First-principles data

CuAg2TaS2Te2 (Cmm2) by GGA-PBE → density ρ 5.695 g/cm3, average nearest-neighbor distance 2.459 Å, cell parameter a 8.476 Å, cell length b 9.169 Å, lattice constant c 5.850 Å, average distance from Cu to its 6 nearest neighbors 2.623 Å
chalcopyrite CdSnAs2, (110) face, film thickness 8.6 Å by HSE → computed bandgap energy 1.2 eV; vs experiment: bulk CdSnAs2 (chalcopyrite, I-42d): band gap 0.26 eV (298 K)
CdSc2O4 (Fd-3m) by PBE0 → computed largest eigenvalue gap in the neighborhood of the Fermi level 5.058 eV, computed E_LUMO − E_HOMO 5.058 eV
Nb3B4 (Immm), at a (001) biaxial strain of -2% by GGA-PBE → density of states N(E) averaged over approximately EF ± 0.4 eV 0.293 states/eV per atom
Ba2MnCoO6 (P-3m1) by WC → magnetic moment per atom 0.2 Bohr magnetons per atom
ordered Ga0.5In0.5P (Pm) by GGA-PBEsol → formation energy from the elements -0.3 eV/atom
HfSnGeSiO8 (Pmmm) by GGA-PBEsol → V/N 11 Å³/atom
ordered InTe0.375Se0.375S0.25 (P3m1), silicon atom occupying an indium lattice site (site 4 of 8), with 12.5% silicon by r²SCAN → computed E_LUMO − E_HOMO 0.000 eV
rutile HfO2 (P42/mnm) by GGA-PBEsol (remark: doubtful: it includes the strain energy of another functional's geometry) → formation energy from the elements -3.5 eV/atom; vs experiment: HfO2 (phase not stated): formation enthalpy -3.919 eV/atom (298 K)
GeSb2Se2Te2, nanosheet by HSE (remark: doubtful) → EA 5.6 eV
In2CTe (R3m), (11-20) face, film thickness 4.0 Å by GGA-PBE → surface energy per unit area 0.4 J/m²
CoNiSi2 (Pmn21), (010) face, film thickness 5.2 Å by GGA-PBE → average nearest-neighbor distance 2.280 Å, extent of the slab's atomic coordinates along the surface normal 4.332 Å, minimum interatomic distance 2.268 Å